the first transition state in the aqueous cleavage of the Si-N bond of Si(NHSiH3)3-NH2 (a cluster model of silicon nitride) by water (helped by F⁻) (3 further explicit waters, etchant at 1 mol/L, associative path; at this point: Si-O forms) was studied in B3LYP-D4/C-PCM, where its internuclear distance of the scissile Si–N bond to the leaving group equals 1.828 angstrom, its imaginary frequency (absolute value) equals 114 1/cm, its d(Si–O) of the forming bond equals 2.634 angstrom and its bond angle between the attacking and departing groups equals 75 deg.
the second intermediate in the aqueous cleavage of the Si-N bond of Si(NH2)2(OH)-NH2 (a cluster model of silicon nitride) by HF2⁻ (3 further explicit waters, etchant at 1 mol/L, associative path; at this point: adduct) was studied in B3LYP-D4/C-PCM, where its internuclear distance of the scissile Si–N bond to the leaving group equals 1.981 angstrom, its length of the new Si-F bond equals 1.721 angstrom and its angle between the newly formed bond and the leaving-group bond equals 177 deg.
the second TS of F⁻-induced Si–N bond scission in aqueous Si(CH3)(OH)2-NHSiH3 (a molecular model of SiCN) (3 further explicit waters, etchant at 1 mol/L, associative path; at this point: H transfer) was studied in B3LYP-D4/C-PCM, where its internuclear distance of the scissile Si–N bond to the leaving group equals 1.924 angstrom and its imaginary frequency (absolute value) equals 1012 1/cm.
Within B3LYP-D4/C-PCM, the second transition state in the aqueous cleavage of the Si-N bond of Si(NH2)3-NHSiH3 (a cluster model of silicon nitride) by H2O2 (keeping its O-O bond) (3 further explicit waters, etchant at 1 mol/L, associative path; at this point: H transfer) is found to have an internuclear distance of the scissile Si–N bond to the leaving group of 1.908 angstrom and an imaginary frequency (absolute value) of 923 1/cm.
Within ωB97X-D3(BJ), the gas-phase reaction WF6 + cyclo[NHSiH2NHSiH2] → W(NHSiH2NHSiH2F)F5 (second reactant: a molecular model of a silazane ring of two Si; surface modeled: silicon nitride) (remark: a structure keeps a stray imaginary mode) is found to have a reacting Si-N bond distance in reactant 2 of 1.73 angstrom, a Mayer bond order of the reacting Si-N bond in the second reactant of 1.05 and a q_Hirshfeld(Si) at the reaction site in reactant 2 of 0.42 e.
Within B3LYP-D4/C-PCM, the third intermediate in the aqueous cleavage of the Si-N bond of Si(NH2)F2-NHSiH3 (a cluster model of silicon nitride) by HF with H3O⁺ (3 further explicit waters, etchant at 1 mol/L, its parts already together, associative path; at this point: adduct) is found to have an internuclear distance of the scissile Si–N bond to the leaving group of 1.928 angstrom, a length of the new Si-O bond of 1.629 angstrom and an angle between the newly formed bond and the leaving-group bond of 89 deg.
Within B3LYP-D4/C-PCM, the second transition state in the aqueous cleavage of the Si-N bond of Si(NH2)2F-NHSiH3 (a cluster model of silicon nitride) by H3PO4 with H3O⁺ (3 further explicit waters, etchant at 1 mol/L, its parts already together, associative path; at this point: 3 H transfers) is found to have an internuclear distance of the scissile Si–N bond to the leaving group of 1.735 angstrom and an imaginary frequency (absolute value) of 570 1/cm.
Within B3LYP-D4/C-PCM, the fourth transition state in the aqueous cleavage of the Si-N bond of Si(NH2)3-N(CH3)SiH3 (a cluster model of SiCN) by water (3 further explicit waters, in pure water, associative path; at this point: Si-N breaks) is found to have an internuclear distance of the scissile Si–N bond to the leaving group of 2.381 angstrom and an imaginary frequency (absolute value) of 180 1/cm.
the third intermediate in the aqueous cleavage of the Si-N bond of Si(NH2)3-NHSi(OH)3 (a cluster model of silicon nitride) by OH⁻ (3 further explicit waters, etchant at 1 mol/L, associative path; at this point: adduct) was studied in B3LYP-D4/C-PCM, where its internuclear distance of the scissile Si–N bond to the leaving group equals 1.958 angstrom, its length of the new Si-O bond equals 1.668 angstrom and its angle between the newly formed bond and the leaving-group bond equals 92 deg.
Within B3LYP-D4/C-PCM, the first intermediate in the aqueous cleavage of the Si-N bond of Si(NH2)3-NH2 (a cluster model of silicon nitride) by HF with acetic acid (3 further explicit waters, etchant at 1 mol/L, its parts already together, associative path; at this point: adduct) is found to have an internuclear distance of the scissile Si–N bond to the leaving group of 2.008 angstrom, a length of the new Si-F bond of 1.712 angstrom and an angle between the newly formed bond and the leaving-group bond of 178 deg.
the intermediate in the aqueous cleavage of the Si-N bond of Si(OH)2-NH in the ring Si(OH)2NH(SiH2NH)2 (a cluster model of silicon nitride) by HF (3 further explicit waters, etchant at 1 mol/L, associative path; at this point: adduct) was studied in B3LYP-D4/C-PCM, where its internuclear distance of the scissile Si–N bond to the leaving group equals 1.992 angstrom, its length of the new Si-F bond equals 1.713 angstrom and its angle between the newly formed bond and the leaving-group bond equals 175 deg.
Within B3LYP-D4/C-PCM, the intermediate in the aqueous cleavage of the Si-N bond of Si(OH)2-NH in the ring Si(OH)2NH(SiH2NH)2 (a cluster model of silicon nitride) by OH⁻ (3 further explicit waters, etchant at 1 mol/L, associative path; at this point: adduct) is found to have an internuclear distance of the scissile Si–N bond to the leaving group of 1.761 angstrom.